Task: estimate the DFT (PBEsol) result for MgGeN2 (magnesium germanium nitride) (space group #166) (-2% biaxial strain in the (0001) plane).
Answer: out-of-plane strain ε_⊥ for the (0001) orientation 0.498 %

Q: What does PBE+D3(BJ) give for GeSSe (space group #156) (-2.4% biaxial strain in the (0001) plane)?
A: The out-of-plane strain ε_⊥ for the (0001) orientation is 2.268 %.

Q: What does DFT (PBEsol) give for ordered PbSe0.5Te0.5 (space group #166) (+2% biaxial strain in the (0001) plane)?
A: The out-of-plane strain ε_⊥ for the (0001) orientation is -2.227 %.

Q: What does DFT (PBE) give for Cd2HgS2Se (space group #156) (-0.8% biaxial strain in the (0001) plane)?
A: The out-of-plane strain ε_⊥ for the (0001) orientation is 0.675 %.

Q: What does r2SCAN meta-GGA give for TiNbRu4Al2 (space group #166) (+1% biaxial strain in the (0001) plane)?
A: The out-of-plane strain ε_⊥ for the (0001) orientation is -0.843 %.

Q: What does r2SCAN meta-GGA give for L1₁-ordered PtCu (+0.5% biaxial strain in the (0001) plane)?
A: The out-of-plane strain ε_⊥ for the (0001) orientation is -0.428 %.

Q: What does DFT (PBEsol) give for ordered InP0.6As0.4 (space group #160) (-1.2% biaxial strain in the (0001) plane)?
A: The out-of-plane strain ε_⊥ for the (0001) orientation is 0.739 %.

Task: estimate the rVV10 result for SnPtSe4 (space group #164) (-0.5% biaxial strain in the (0001) plane).
Answer: out-of-plane strain ε_⊥ for the (0001) orientation 0.843 %

Q: What does DFT (PBE) give for ordered Ga0.2Al0.8As0.8Sb0.2 (space group #160) (-1.6% biaxial strain in the (0001) plane)?
A: The out-of-plane strain ε_⊥ for the (0001) orientation is 0.779 %.

Q: What does r2SCAN meta-GGA give for ScAuSi (space group #187) (-1.5% biaxial strain in the (0001) plane)?
A: The out-of-plane strain ε_⊥ for the (0001) orientation is 1.199 %.

Task: estimate the PBE+D3(BJ) result for ordered MoS0.75Se1.25 (space group #156) (+1.6% biaxial strain in the (0001) plane).
Answer: out-of-plane strain ε_⊥ for the (0001) orientation -0.611 %

Q: What does r2SCAN meta-GGA give for CuNiSe2 (space group #156) (+1% biaxial strain in the (0001) plane)?
A: The out-of-plane strain ε_⊥ for the (0001) orientation is -0.683 %.

Q: What does r2SCAN meta-GGA give for CaIn2 (space group #194) (+1.2% biaxial strain in the (0001) plane)?
A: The out-of-plane strain ε_⊥ for the (0001) orientation is -0.535 %.

Q: What does DFT (PBE) give for ilmenite NaSbO3 (space group R-3) (+2.4% biaxial strain in the (0001) plane)?
A: The out-of-plane strain ε_⊥ for the (0001) orientation is -1.218 %.

Q: What does DFT (PBE) give for BaZrSi3O9 (space group P-6c2) (-4.5% biaxial strain in the (0001) plane)?
A: The out-of-plane strain ε_⊥ for the (0001) orientation is 3.944 %.

Task: estimate the PBE+D3(BJ) result for PtTe (space group #166) (+1% biaxial strain in the (0001) plane).
Answer: out-of-plane strain ε_⊥ for the (0001) orientation -1.248 %